Relaxed structures from a DFT study of the aqueous cleavage of the Hf-O bond of Hf(OH)3-OZr(OH)3 (a cluster model of doped or mixed HfO2) by water; 3 further explicit waters, hydrolysis

They can include metastable forms and fragments. Learned potentials proposed many of the starting structures.

The products' complex (14 H, 1 Hf, 11 O and 1 Zr atoms, singlet), relaxed in B3LYP-D4 in a continuum of water:
27
pbc="F F F"
O 2.564 3.034 1.12
Zr 1.74 1.301 1.493
O 2.601 1.026 3.295
O 0.255 0.188 -1.808
O 0.815 -0.733 1.857
Hf -1.572 -1.137 -1.467
O -3.333 -1.927 -0.856
O -2.384 0.097 -2.858
O -1.927 0.377 0.203
O -1.008 -2.545 -2.819
O -0.269 -1.988 -0.044
O -0.215 1.9 1.435
O 2.34 0.316 -0.2
H 2.917 3.889 0.855
H 2.533 0.187 3.773
H 1.061 0.221 -1.205
H -0.553 -3.359 -2.562
H -2.02 0.791 -3.421
H 0.359 -1.259 1.083
H 0.263 -0.848 2.645
H -2.618 0.166 0.848
H 0.323 -2.7 -0.324
H 0.151 1.067 -2.201
H -0.42 2.84 1.323
H -1.254 0.97 0.673
H 3.079 0.678 -0.711
H -3.427 -2.556 -0.128

The reactants' complex (14 H, 1 Hf, 11 O and 1 Zr atoms, singlet), relaxed in B3LYP-D4 in a continuum of water:
27
pbc="F F F"
O 3.552 0.964 0.851
Zr 1.912 0.12 0.026
O 2.872 -0.775 -1.511
O 1.225 1.826 -0.903
O -0.025 -0.752 -0.591
Hf -2.149 -0.314 -0.53
O -3.894 0.709 -0.439
O -2.367 -1.056 -2.395
O -1.571 0.51 1.506
O -2.743 -1.986 0.44
O -1.32 1.684 -1.243
O 2.369 -1.997 0.968
O 0.914 0.243 1.879
H 3.64 1.467 1.671
H 3.243 -1.654 -1.66
H 1.629 2.691 -0.752
H -2.789 -2.052 1.403
H -0.565 0.442 1.736
H -1.692 -1.53 -2.898
H 0.137 -1.512 -1.171
H -1.837 1.426 1.677
H -1.77 2.495 -0.962
H -0.319 1.83 -1.119
H 1.771 -2.297 1.672
H 2.497 -2.757 0.377
H 1.333 0.643 2.653
H -4.05 1.63 -0.684
